Relaxed structures from a DFT study of the reaction Cu(P(CH3)3)(acac)* → Cu(CH3C(O)CHC(CH2)O)(P(CH3)3)* + H* on Al-terminated θ-CuAl2(001) precovered with 5.5 C2H5 per nm²

They can include metastable forms and reference structures, such as a clean host or a free molecule. Learned potentials proposed many of the starting structures, and made any amorphous part.

A slab (Al80C20Cu30H50), relaxed in rev-vdW-DF2 with the first 60 atoms held:
180
Lattice="13.5152 0 0 0 13.5152 0 0 0 27.5" pbc="T T F"
Al 2.275 0.068 6
Al 5.474 0.428 6
Al 13.447 2.275 6
Al 3.131 2.635 6
Al 7.681 2.771 6
Al 10.88 3.131 6
Al 5.338 4.978 6
Al 8.537 5.338 6
Al 13.087 5.474 6
Al 2.771 5.834 6
Al 10.744 7.681 6
Al 0.428 8.041 6
Al 4.978 8.177 6
Al 8.177 8.537 6
Al 2.635 10.384 6
Al 5.834 10.744 6
Al 10.384 10.88 6
Al 0.068 11.24 6
Al 8.041 13.087 6
Al 11.24 13.447 6
Cu 0 0 7.218
Cu 9.461 1.352 7.218
Cu 5.406 2.703 7.218
Cu 1.352 4.055 7.218
Cu 10.812 5.406 7.218
Cu 6.758 6.758 7.218
Cu 2.703 8.109 7.218
Cu 12.164 9.461 7.218
Cu 8.109 10.812 7.218
Cu 4.055 12.164 7.218
Al 3.987 0.924 8.435
Al 7.186 1.284 8.435
Al 11.736 1.419 8.435
Al 1.419 1.779 8.435
Al 9.393 3.627 8.435
Al 12.591 3.987 8.435
Al 3.627 4.122 8.435
Al 6.826 4.482 8.435
Al 1.284 6.33 8.435
Al 4.482 6.69 8.435
Al 9.033 6.826 8.435
Al 12.232 7.186 8.435
Al 6.69 9.033 8.435
Al 9.889 9.393 8.435
Al 0.924 9.529 8.435
Al 4.122 9.889 8.435
Al 12.096 11.736 8.435
Al 1.779 12.096 8.435
Al 6.33 12.232 8.435
Al 9.529 12.591 8.435
Cu 0 0 9.653
Cu 9.461 1.352 9.653
Cu 5.406 2.703 9.653
Cu 1.352 4.055 9.653
Cu 10.812 5.406 9.653
Cu 6.758 6.758 9.653
Cu 2.703 8.109 9.653
Cu 12.164 9.461 9.653
Cu 8.109 10.812 9.653
Cu 4.055 12.164 9.653
Al 5.592 0.401 10.72
Al 10.627 7.738 10.718
Al 2.286 0.078 10.76
Al 13.379 2.276 10.845
Al 7.682 2.83 10.797
Al 13.075 5.449 10.815
Al 2.852 5.808 10.844
Al 0.414 8.046 10.787
Al 4.969 8.122 10.805
Al 5.859 10.676 10.783
Al 11.233 13.424 10.775
Al 3.138 2.685 10.851
Al 10.902 3.118 10.875
Al 8.509 5.377 10.866
Al 8.089 8.589 10.914
Al 2.595 10.392 10.868
Al 10.348 10.851 10.852
Al 0.101 11.219 10.876
Al 8.147 13.056 10.91
Al 5.37 5.013 10.995
Cu 9.498 1.341 12.126
Cu 10.795 5.407 12.087
Cu 2.674 8.133 12.112
Cu 12.145 9.502 12.109
Cu 4.078 12.123 12.06
Cu 0.007 13.439 12.105
Cu 5.369 2.777 12.162
Cu 1.335 4.026 12.217
Cu 6.766 6.772 12.21
Cu 8.16 10.822 12.227
Al 4.353 9.855 12.928
Al 4.059 0.853 12.968
Al 7.153 1.297 13.02
Al 1.473 1.666 12.952
Al 9.269 3.668 12.982
Al 1.186 6.361 12.951
Al 9.137 7.057 13.033
Al 12.103 7.252 12.996
Al 11.814 11.79 12.962
Al 6.332 12.311 13.028
Al 1.971 12.458 13.345
Al 11.6 0.949 13.358
Al 6.741 4.495 13.439
Al 4.655 7.237 13.416
Al 0.711 9.042 13.437
Al 12.68 4.552 13.496
Al 6.973 9.004 13.549
Al 10.016 9.61 13.591
Al 9.205 12.743 13.629
Al 3.425 3.496 13.657
H 3.063 6.059 14.953
H 12.836 2.13 15.237
C 4.066 6.484 15.166
H 2.926 11.033 15.187
C 12.099 1.312 15.262
C 2.33 11.96 15.262
C 6.822 4.229 15.443
C 12.122 4.556 15.434
H 4.705 5.619 15.384
C 0.736 9.17 15.443
H 9.147 0.879 15.52
H 7.322 3.245 15.542
H 11.296 3.831 15.537
H 11.638 5.547 15.516
C 6.927 9.333 15.546
H 5.832 11.235 15.497
H 0.122 13.308 15.508
H 2.327 2.479 15.616
C 3.273 3.051 15.643
C 10.429 9.808 15.567
H 11.465 10.184 15.625
H 4.042 13.301 15.586
C 9.039 13.295 15.578
H 1.731 9.523 15.743
H 11.223 1.705 15.804
H 4.062 2.286 15.775
H 8.624 5.427 15.792
H 4.799 9.825 15.753
H 7.889 9.779 15.835
H 0.025 9.957 15.75
H 1.404 11.688 15.787
H 5.821 4.09 15.879
H 1.166 7.084 15.917
H 12.955 7.464 15.937
H 10.854 7.679 15.891
C 12.715 0.126 16.005
C 5.786 10.247 15.992
H 9.802 10.597 16.014
H 12.041 12.77 16.05
H 6.889 13.263 16.013
H 6.867 8.362 16.065
H 9.964 12.933 16.058
C 3.109 12.982 16.088
C 7.608 5.294 16.207
H 7.11 6.275 16.153
C 0.434 7.865 16.179
H 3.376 8.275 16.236
H 2.519 0.374 16.28
C 3.975 7.37 16.411
H 9.256 8.175 16.446
C 10.302 8.507 16.366
H 0.14 3.413 16.52
H 0.409 5.159 16.502
C 7.846 12.951 16.465
C 13.145 4.387 16.555
H 7.781 11.872 16.659
H 2.51 4.77 16.775
H 4.969 7.691 16.751
C 3.24 3.957 16.873
H 12.979 0.39 17.044
H 4.215 4.415 17.089
H 5.804 10.444 17.079
H 3.405 12.564 17.066
H 3.506 6.829 17.25
H 7.727 5.044 17.275
H 0.479 7.996 17.275
H 10.698 8.61 17.392
H 7.917 13.453 17.445
H 12.673 4.469 17.549
H 2.957 3.372 17.765
